Calculated properties

Q: What does r2SCAN+U (U by linear response) give for MgCoMnF6 [P42nm] (element: Mn)?
A: The r2SCAN+U band gap (on-site term only, from r2SCAN linear response) is 5.01 eV.

Task: estimate the r2SCAN+U (U by linear response) result for CrVCl4 [C2/c] (element: Cr).
Answer: r2SCAN+U band gap (on-site term only, from r2SCAN linear response) 4.22 eV